Computed values

Crystal, Space group, Functional, Result
hexagonal Sr4Mn3Ge3O15, "P63/m, hexagonal", r2SCAN+U, mean atoms-in-molecules (AIM) charge on Sr 1.65 e; mean atoms-in-molecules (AIM) charge on Mn 1.91 e; mean atoms-in-molecules (AIM) charge on Ge 2.41 e; mean atoms-in-molecules (AIM) charge on O -1.31 e
trigonal BaSrZn2Ge2, "P-3m1, trigonal", r2SCAN, mean atoms-in-molecules (AIM) charge on Ba 1.26 e; mean atoms-in-molecules (AIM) charge on Sr 1.40 e; mean atoms-in-molecules (AIM) charge on Zn -0.11 e; mean atoms-in-molecules (AIM) charge on Ge -1.22 e
orthorhombic La2Zn3Sn6, "Cmcm, orthorhombic", r2SCAN, mean atoms-in-molecules (AIM) charge on La 1.43 e; mean atoms-in-molecules (AIM) charge on Zn -0.12 e; mean atoms-in-molecules (AIM) charge on Sn -0.42 e
Hf6NbIn5, Cmmm, r2SCAN, mean atoms-in-molecules (AIM) charge on Hf 0.79 e; mean atoms-in-molecules (AIM) charge on Nb -0.33 e; mean atoms-in-molecules (AIM) charge on In -0.88 e
triclinic Rb4MnAs2S8, "P-1, triclinic", r2SCAN+rVV10, mean atoms-in-molecules (AIM) charge on Rb 0.83 e; mean atoms-in-molecules (AIM) charge on Mn 1.29 e; mean atoms-in-molecules (AIM) charge on As 1.20 e; mean atoms-in-molecules (AIM) charge on S -0.88 e
KTlGeTe3, P-1, r2SCAN+rVV10, mean atoms-in-molecules (AIM) charge on K 0.81 e; mean atoms-in-molecules (AIM) charge on Tl 0.42 e; mean atoms-in-molecules (AIM) charge on Ge 0.43 e; mean atoms-in-molecules (AIM) charge on Te -0.55 e
cubic Ca3AsBr3, "Pm-3m, cubic", r2SCAN+rVV10, mean atoms-in-molecules (AIM) charge on Ca 1.50 e; mean atoms-in-molecules (AIM) charge on As -2.01 e; mean atoms-in-molecules (AIM) charge on Br -0.83 e
cubic Mg4Co7Sb6, "Im-3m, cubic", r2SCAN, mean atoms-in-molecules (AIM) charge on Mg 1.62 e; mean atoms-in-molecules (AIM) charge on Co -0.38 e; mean atoms-in-molecules (AIM) charge on Sb -0.64 e
trigonal RbGdMo2O8, "P-3m1, trigonal", r2SCAN, mean atoms-in-molecules (AIM) charge on Rb 0.90 e; mean atoms-in-molecules (AIM) charge on Gd 2.28 e; mean atoms-in-molecules (AIM) charge on Mo 2.73 e; mean atoms-in-molecules (AIM) charge on O -1.08 e
orthorhombic Ni2RhPd, "Pmmm, orthorhombic", r2SCAN, mean atoms-in-molecules (AIM) charge on Ni 0.23 e; mean atoms-in-molecules (AIM) charge on Rh -0.18 e; mean atoms-in-molecules (AIM) charge on Pd -0.27 e
cubic TiCr2Mn, "F-43m, cubic", r2SCAN, mean atoms-in-molecules (AIM) charge on Ti 1.08 e; mean atoms-in-molecules (AIM) charge on Cr -0.14 e; mean atoms-in-molecules (AIM) charge on Mn -0.79 e
VNi6Zn5, Cmmm, r2SCAN, mean atoms-in-molecules (AIM) charge on V 1.09 e; mean atoms-in-molecules (AIM) charge on Ni -0.35 e; mean atoms-in-molecules (AIM) charge on Zn 0.21 e